Simulation summary

- amorphous In-Zn oxide (In:Zn = 5:1), O atom (bonded to 3 In; 3.15 Å from the defect) at an O vacancy (charge 0; the missing O was bonded to 2 In and 2 Zn; nearest metals In at 1.6 Å, Zn at 1.9 Å, In at 2.2 Å, Zn at 2.7 Å and In at 3.8 Å): HSE06 on r²SCAN geometries (remark: such values missed their lab check; a learned potential made the glass; it may ionize in a larger cell) ¹⁷O NMR quadrupolar coupling parameter C_Q 2.99 MHz
- a-InGaZnO (In:Ga:Zn = 1:1:4), O atom (bonded to 2 In and 2 Zn; 3.67 Å from the defect) at an O vacancy with one H 3.6 Å away (charge -1; as H on metal; the missing O was bonded to 2 In and 2 Zn; the metals nearest to the vacant site are In at 1.8 Å, In at 2.1 Å, Zn at 2.3 Å, Zn at 2.4 Å and In at 3.5 Å): LAK on r²SCAN geometries (remark: such values missed their lab check; a learned potential made the glass; it may ionize in a larger cell; metals trap two of the electrons, and in HSE06 such forms are almost never as stable as charge +1) ¹⁷O NMR quadrupolar coupling parameter C_Q 3.19 MHz
- a-InGaZnO (In:Ga:Zn = 1:4:1), O atom (bonded to 3 Ga and 1 Zn; to 2 Ga and 1 Zn without the defect; 3.34 Å from the defect) at interstitial H (charge -1; as a hydroxyl; nearest metals Ga at 2.5 Å, Zn at 2.5 Å, Ga at 2.5 Å, Ga at 2.5 Å and Ga at 2.7 Å): LAK on r²SCAN geometries (remark: such values missed their lab check; a learned potential made the glass; metals trap two of the electrons, and in HSE06 such forms are almost never as stable as charge +1; includes a lasting rearrangement of the glass) ¹⁷O NMR quadrupolar coupling parameter C_Q -1.83 MHz
- a-InGaZnO (In:Ga:Zn = 1:3:6), O atom (bonded to 1 In, 1 Ga and 2 Zn at 1.85 to 2.21 Å), defect-free quenched configuration #8: r2SCAN (remark: such values missed their lab check; a learned potential made the glass) ¹⁷O NMR quadrupolar coupling parameter C_Q 2.48 MHz, η_Q 0.80
- a-In-Ga-O (cation ratio In:Ga = 3:1), O atom (bonded to 4 In; 2.97 Å from the defect) at interstitial H (charge +1; as a hydroxyl; nearest metals Ga at 2.2 Å, In at 2.6 Å, In at 2.6 Å, In at 2.7 Å and In at 2.7 Å): HSE06 on r²SCAN geometries (remark: such values missed their lab check; a learned potential made the glass) ¹⁷O NMR quadrupolar coupling parameter C_Q 2.25 MHz
- a-InGaZnO (In:Ga:Zn = 1:2:1), O atom (bonded to 3 Ga; 3.70 Å from the defect) at an O vacancy (charge 0; the missing O was bonded to 1 In, 1 Ga and 1 Zn; nearest metals Ga at 1.6 Å, Zn at 1.8 Å, In at 2.5 Å, Zn at 3.2 Å and Ga at 3.3 Å): r2SCAN (remark: such values missed their lab check; a learned potential made the glass) ¹⁷O NMR quadrupolar coupling parameter C_Q 5.15 MHz, η_Q 0.53
- a-Ga-Zn-O (cation ratio Ga:Zn = 1:5), O atom (bonded to 4 Zn; 3.31 Å from the defect) at an O vacancy (charge 0; the missing O was bonded to 4 Zn; nearest metals Zn at 1.5 Å, Zn at 1.5 Å, Zn at 1.9 Å, Zn at 2.4 Å and Zn at 3.4 Å): r2SCAN (remark: such values missed their lab check; a learned potential made the glass) ¹⁷O NMR quadrupolar coupling parameter C_Q 2.35 MHz, η_Q 0.53
- amorphous Ga-Zn oxide (Ga:Zn = 5:1), O atom (bonded to 3 Ga; 3.45 Å from the defect) at an O vacancy (charge +2; the missing O was bonded to 4 Ga; nearest metals Ga at 2.0 Å, Ga at 2.1 Å, Ga at 2.3 Å, Ga at 2.4 Å and Ga at 3.6 Å): HSE06 on r²SCAN geometries (remark: such values missed their lab check; a learned potential made the glass) ¹⁷O NMR quadrupolar coupling parameter C_Q 5.60 MHz
- a-In-Ga-O (cation ratio In:Ga = 2:1), O atom (bonded to 3 In and 1 Ga; 3.93 Å from the defect) at an O vacancy (charge 0; the missing O was bonded to 4 In; nearest metals In at 1.7 Å, In at 1.9 Å, In at 2.3 Å, In at 2.4 Å and Ga at 3.5 Å): LAK on r²SCAN geometries (remark: such values missed their lab check; a learned potential made the glass; it may ionize in a larger cell) ¹⁷O NMR quadrupolar coupling parameter C_Q -2.12 MHz
- a-In-Zn-O (cation ratio In:Zn = 1:3), O atom (bonded to 2 In and 2 Zn; 2.75 Å from the defect) at an O vacancy with one H 3.7 Å away (charge -1; as H on metal; the missing O was bonded to 4 Zn; the metals nearest to the vacant site are Zn at 1.3 Å, Zn at 1.7 Å, Zn at 1.7 Å, Zn at 2.8 Å and In at 3.3 Å): r2SCAN (remark: such values missed their lab check; a learned potential made the glass; it may ionize in a larger cell; metals trap two of the electrons, and in HSE06 such forms are almost never as stable as charge +1; includes a lasting rearrangement of the glass) ¹⁷O NMR quadrupolar coupling parameter C_Q -1.87 MHz, η_Q 0.57
- a-InGaZnO (In:Ga:Zn = 2:1:3), O atom (bonded to 4 In; 3.92 Å from the defect) at an O vacancy (charge +2; the missing O was bonded to 2 In and 1 Zn; nearest metals Zn at 2.1 Å, In at 2.4 Å, In at 2.8 Å, Zn at 3.1 Å and Zn at 3.1 Å): r2SCAN (remark: such values missed their lab check; a learned potential made the glass; includes a lasting rearrangement of the glass) ¹⁷O NMR quadrupolar coupling parameter C_Q -1.49 MHz, η_Q 0.26
- a-InGaZnO (In:Ga:Zn = 2:1:2), O atom (bonded to 2 In and 2 Zn; to 2 In and 1 Zn without the defect; 3.84 Å from the defect) at interstitial H (charge -1; as H on metal; nearest metals In at 1.8 Å, Zn at 1.9 Å, Ga at 2.7 Å, Zn at 2.8 Å and In at 3.6 Å): HSE06 on r²SCAN geometries (remark: such values missed their lab check; a learned potential made the glass; usually not the lowest form at this charge; includes a lasting rearrangement of the glass) ¹⁷O NMR quadrupolar coupling parameter C_Q 3.38 MHz